ScTaNi4Ga2 (space group Amm2) | DFT-HSE06 | density of electronic states g(E) within roughly 0.4 eV on either side of the Fermi level 0.435 states/eV per atom
NiBi2 (space group Pa-3) | DFT (LDA) | density of electronic states g(E) within roughly 0.4 eV on either side of the Fermi level 0.589 states/eV per atom
WPt4Cu3 (space group C2/m), neutral Pt vacancy, 32-atom cell | DFT-r2SCAN | density of electronic states g(E) within roughly 0.4 eV on either side of the Fermi level 0.553 states/eV per atom
famatinite-type Cu3AsSe4 | r2SCAN+D3(BJ)-ATM+SOC | density of electronic states g(E) within roughly 0.4 eV on either side of the Fermi level 0.343 states/eV per atom
Ti2TaNb3Mo10 (space group Pmmm) | DFT-PBEsol | density of electronic states g(E) within roughly 0.4 eV on either side of the Fermi level 0.781 states/eV per atom | enthalpy of mixing ΔH_mix from the I4/mmm end members TiTa2Mo5 and TiNb2Mo5 -0.339 meV atom⁻¹
RuCoGaGe (space group F-43m), Si substituting for Ga, 1 in 8 | DFT-HSE06 | density of electronic states g(E) within roughly 0.4 eV on either side of the Fermi level 0.386 states/eV per atom
CoPt3Ni2Al6 (space group C2/m), Cd dopant on an Al site (next to 2 Co, 2 Ni and 4 Pt), site fraction 1/12 | DFT (LDA) (remark: not the ground state) | density of electronic states g(E) within roughly 0.4 eV on either side of the Fermi level 0.475 states/eV per atom | spin polarization near EF -6.24 % | total spin magnetic moment of the cell 1.092 μB | largest on-site spin moment 0.520 μB
GeSb2Te4 (space group R-3m) | DFT-r2SCAN | density of electronic states g(E) within roughly 0.4 eV on either side of the Fermi level 0.447 states/eV per atom
RhPt8 (space group I4/mmm) | DFT-HSE06 | density of electronic states g(E) within roughly 0.4 eV on either side of the Fermi level 1.236 states/eV per atom
Nb4AlC3 (space group P6_3/mmc), O dopant on a C site (site 1 of 2), x_O = 4.17% | r2SCAN+SOC | density of electronic states g(E) within roughly 0.4 eV on either side of the Fermi level 0.336 states/eV per atom
TiNi5Si (space group P4/mmm), Co dopant on a Ni site (12-fold site), site fraction 1/20 | DFT (LDA) | density of electronic states g(E) within roughly 0.4 eV on either side of the Fermi level 0.243 states/eV per atom
Ta2Pd9Zn (space group P4/mmm) | DFT-HSE06 (remark: doubtful) | density of electronic states g(E) within roughly 0.4 eV on either side of the Fermi level 0.312 states/eV per atom
LaHfAu2Ga2 (space group Amm2), neutral Hf antisite on the Ga site, 24 atoms per supercell | DFT-r2SCAN | density of electronic states g(E) within roughly 0.4 eV on either side of the Fermi level 0.568 states/eV per atom
Sr2Zn7In (space group P-4m2), neutral Sr-site vacancy, 30 atoms per supercell | DFT-HSE06 | density of electronic states g(E) within roughly 0.4 eV on either side of the Fermi level 0.410 states/eV per atom
YScAl4 (space group F-43m), Mg dopant on a Sc site, site fraction 1/8 | HISS | density of electronic states g(E) within roughly 0.4 eV on either side of the Fermi level 0.411 states/eV per atom
NiAs-type TiSe | r2SCAN+SOC | density of electronic states g(E) within roughly 0.4 eV on either side of the Fermi level 0.669 states/eV per atom
W3SnS4Se4 (space group Pm), Cl dopant on a S site (site 1 of 4), site fraction 1/8 | rev-vdW-DF2 | density of electronic states g(E) within roughly 0.4 eV on either side of the Fermi level 0.278 states/eV per atom
Y2CuSe (space group R-3m), La dopant on an Y site, site fraction 1/14 | HSE12 | density of electronic states g(E) within roughly 0.4 eV on either side of the Fermi level 0.535 states/eV per atom
Ta2WVS8 (space group P3m1) | HSE06+D3(BJ) | density of electronic states g(E) within roughly 0.4 eV on either side of the Fermi level 0.300 states/eV per atom | spin polarization near EF 6.66 % | largest on-site spin moment 1.200 μB
Bi2SbAu3F18 (space group Immm) | SCAN+rVV10 | density of electronic states g(E) within roughly 0.4 eV on either side of the Fermi level 0.199 states/eV per atom
Rh7Pt5 (space group C2/m) | DFT-PBEsol | density of electronic states g(E) within roughly 0.4 eV on either side of the Fermi level 1.536 states/eV per atom
CrPdAu2 (space group P4/mmm) | DFT (LDA) | density of electronic states g(E) within roughly 0.4 eV on either side of the Fermi level 0.695 states/eV per atom | spin polarization near EF 79.10 % | largest on-site spin moment 3.538 μB
MoVS4, I dopant on a S site (next to 2 Mo and 1 V) in a sheet, site fraction 1/24 | HISS | density of electronic states g(E) within roughly 0.4 eV on either side of the Fermi level 0.192 states/eV per atom
Ga7AlN6P2 (space group Cm), neutral N vacancy (site 2 of 6), 32-atom cell | DFT-PBEsol | density of electronic states g(E) within roughly 0.4 eV on either side of the Fermi level 0.099 states/eV per atom
ZrPdIn5 (space group P4/mmm), Ni substituting for Pd, 16.7% Ni | optB88-vdW | density of electronic states g(E) within roughly 0.4 eV on either side of the Fermi level 0.501 states/eV per atom
Si3CGe2 (space group P3m1), As substituting for Ge (site 1 of 2), 1 in 8 | DFT-r2SCAN | density of electronic states g(E) within roughly 0.4 eV on either side of the Fermi level 0.116 states/eV per atom
CrPt2Al (space group P4/mmm), Ga dopant on an Al site, x_Ga = 12.5% | DFT-r2SCAN | density of electronic states g(E) within roughly 0.4 eV on either side of the Fermi level 0.458 states/eV per atom | spin polarization near EF 39.06 % | total spin magnetic moment of the cell 31.66 μB | largest on-site spin moment 3.564 μB
fluorite-type PtIn2, Ta dopant on an In site, x_Ta = 3.12% | r2SCAN-L (remark: doubtful: the k-mesh, or the interpolation on it, may be too coarse) | density of electronic states g(E) within roughly 0.4 eV on either side of the Fermi level 0.376 states/eV per atom
TiCuAl6 (space group P4/mmm), neutral interstitial B, 32 atoms per supercell | M11-L | density of electronic states g(E) within roughly 0.4 eV on either side of the Fermi level 0.484 states/eV per atom
W2MoN3 (space group P1), neutral W vacancy (site 3 of 3), 36-atom cell | DFT-HSE06 | density of electronic states g(E) within roughly 0.4 eV on either side of the Fermi level 0.381 states/eV per atom
CoGa5 (space group I4/mcm), neutral interstitial B, 24 atoms per supercell | r2SCAN+rVV10 | density of electronic states g(E) within roughly 0.4 eV on either side of the Fermi level 0.219 states/eV per atom
HfTi2NbN4 (space group P4mm) | HSEsol | density of electronic states g(E) within roughly 0.4 eV on either side of the Fermi level 0.322 states/eV per atom